Simulation summary

formula & system & theory & remark & shortest bond from adsorbate H to surface Ti [Å] \\
\hline
H2 adsorbed on bare C54-TiSi2(001) & coverage 0.64 per nm², intact & optB88-vdW & the thin slab distorts; the surface is metastable, as it has a lower form & 2.06 \\
adsorbed H atom on the bare (100) surface of TiN & adsorbate surface density 0.86 × 10¹⁸ m⁻² & vdW-DF2 & - & 1.76 \\